First-principles data

Compound & Symmetry & System & Functional & Remark & Result \\
\hline
TaMo10 & C2/m & (100) surface, 5.6 Å film & HSE06 & - & electronic DOS in a window of about ±0.2 eV centered on the Fermi energy 0.822 states/eV per atom \\
Mg$_{3}$Y$_{3}$Cu$_{2}$Ga intermetallic & P$\bar{6}$2m & (10$\bar{1}$0) face, 12.9 Å film & PET-OMat-S (machine-learned potential) & - & surface energy 1.0 J/m² \\
TiNbCo$_{4}$Ag$_{2}$ intermetallic & P$\bar{4}$m2 & tungsten substituting for niobium (W$_\text{Nb}$), 1 in 4 & PBEsol & - & substitutional energy 0.9 eV \\
magnesium indium nitride (Mg$_{4}$In$_{2}$N) & I4$_{1}$/amd & (110) face, 4.6 Å film & HISS & - & calculated band gap 0.0 eV \\
Cs$_{2}$PuO$_{2}$Cl$_{4}$ & C2/m & (001) face, 5.9 Å film & HSEsol & - & largest local magnetic moment (spin contribution) 1.684 μB \\
CsHS & I4/m & (101) face, 6.0 Å film & AM05 & doubtful: it includes the strain energy of another functional's geometry & surface energy 0.2 J/m² \\
bismuth selenide (Bi$_{2}$Se$_{3}$) & R$\bar{3}$c & (0001) face, 13.0 Å film & PET-MAD-S 1.6 (machine-learned potential) & - & surface energy 0.3 J/m² \\
Ag$_{2}$Sn$_{3}$SiAs$_{6}$ & P1 & - & PBEsol & - & volume per atom 26 Å3/atom \\
Mg$_{4}$Rh$_{2}$Ag$_{3}$ intermetallic & P$\bar{3}$m1 & (0001) face, 8.4 Å film & HSE06 & - & work function Φ 4.1 eV \\
Bi$_{2}$InO$_{4}$F & C2/m & - & r2SCAN+D3(BJ) & - & conduction-band effective mass 0.49 m_e \\
Ta$_{2}$NbFe$_{9}$ intermetallic & R$\bar{3}$m & neutral iron vacancy (V$_\text{Fe}$) (site 2 of 3), 36-atom cell & PBEsol & - & electronic DOS in a window of about ±0.4 eV centered on the Fermi energy 1.243 states/eV per atom; DOS spin polarization near E$_{F}$ -7.19 %; total spin moment m$_{s}$ of the cell 22.89 μB; largest local magnetic moment (spin contribution) 1.536 μB \\
Sc$_{8}$Sn$_{3}$GeSe$_{4}$ & R$\bar{3}$m & - & PBEsol & - & crystal density 5.313 g/cm³; ⟨d$_{NN}$⟩ 2.753 Å; lattice constant a 7.749 Å; unit-cell parameter c 19.91 Å; average distance from Ge to its 6 nearest neighbors 2.749 Å; average distance from Sn to its 6 nearest neighbors 2.847 Å \\
Ta$_{3}$Nb$_{5}$C$_{6}$Si$_{2}$ & P3m1 & tungsten substituting for tantalum (W$_\text{Ta}$) (site 3 of 3), 16.7% W & WC & - & electronic DOS in a window of about ±0.4 eV centered on the Fermi energy 0.405 states/eV per atom \\
WMo$_{2}$Ge$_{3}$Si$_{3}$ & Cm & vanadium substituting for molybdenum (next to 6 Ge and 4 Si), 1 in 6 & PBEsol & - & electronic DOS in a window of about ±0.4 eV centered on the Fermi energy 0.239 states/eV per atom \\
Bi$_{6}$S$_{11}$I & C2/m & close pair & PBEsol+D3(BJ) & doubtful: it includes the strain energy of another functional's geometry & defect–defect interaction energy (negative if attractive) -0.838 eV \\
Zr$_{2}$FeIn intermetallic & P4/mmm & - & HSE06 & - & electronic DOS in a window of about ±0.2 eV centered on the Fermi energy 0.446 states/eV per atom; DOS spin polarization near E$_{F}$ 18.33 %; largest local magnetic moment (spin contribution) 2.145 μB \\